Formula & Symmetry & System & Method & Remark & Indium-115 isotropic HFC constant [MHz] & Axial hyperfine parameter b for indium-115 (with A∥ = a + 2b) [MHz] \\
\hline
bixbyite indium oxide & - & Ru-for-In substitution, charge +2, spin 3/2, on the In site with 6 O at a mean 2.18 Å, about S6 symmetry, nucleus: In with 6 O at 2.11 to 2.24 Å, 3.85 Å from the atom with the most spin, mean of 6 alike & PBEsol on HSE06 geometries & the isotropic part lacks core polarization & 6.61 & 0.79 \\
IGZO & #10 & Hf-for-In substitution paired with a Zn-site vacancy, Ga and Zn ordered in rows, charge 0, spin 1/2, on the In site with 6 O at a mean 2.19 Å, about C1 symmetry, nucleus: In with 6 O at 2.11 to 2.24 Å, 4.75 Å from the atom with the most spin & r2SCAN on HSE06 geometries & this charge is never the stable one; the isotropic part lacks core polarization & -17.9 & 0.71 \\